| crystal | case | method | relative energy of the most stable configuration found at 3.26 Å separation (q = -1, closest pair set to zero) [eV] | relative energy of the most stable configuration found at 3.52 Å separation (q = -1, closest pair set to zero) [eV] | relative energy of the most stable configuration found at 4.02 Å separation (q = -1, closest pair set to zero) [eV] | relative energy of the most stable configuration found at 4.34 Å separation (q = -1, closest pair set to zero) [eV] | relative energy of the most stable configuration found at 4.46 Å separation (q = -1, closest pair set to zero) [eV] | relative energy of the most stable configuration found at 4.75 Å separation (q = -1, closest pair set to zero) [eV] |
|---|---|---|---|---|---|---|---|---|
| ferroelectric orthorhombic HfO2 | F–Mg defect pair (F_O–Mg_Hf) | r2SCAN | 0.60 | 0.54 | 0.59 | 0.58 | 0.54 | 0.60 |